First-principles data

* TaNb$_{2}$B$_{4}$ [Immm]: r2SCAN unscreened Drude plasma frequency ħω_p 5.92 eV, minimum principal-axis bare plasma energy ħω_p,min 5.57 eV, lowest plasmon energy ħω_pl 23.52 eV, quasi-static Q$_{LSPR}$ (−ε$_{1}$/ε$_{2}$) at 633 nm 0.01, solar absorptance α$_{s}$ (opaque) 39 %, T$_{vis}$ of a 10 nm film 25 %
* Nb$_{3}$VRu [C2/m]: r2SCAN unscreened Drude plasma frequency ħω_p 5.12 eV, minimum principal-axis bare plasma energy ħω_p,min 4.34 eV, lowest plasmon energy ħω_pl 10.93 eV, quasi-static Q$_{LSPR}$ (−ε$_{1}$/ε$_{2}$) at 633 nm 0.20, solar absorptance α$_{s}$ (opaque) 33 %, T$_{vis}$ of a 10 nm film 14 %
* C$_{5}$H$_{6}$Br$_{2}$N$_{2}$O$_{2}$ [Pnma]: r²SCAN+rVV10 a-axis hole effective mass 1.3 mₑ, m$_{h}$* along c 3.1 mₑ, hole effective mass along the b axis 7.0 mₑ
* Yb$_{4}$As$_{2}$O [I4/mmm]: r2SCAN incompressibility 70 GPa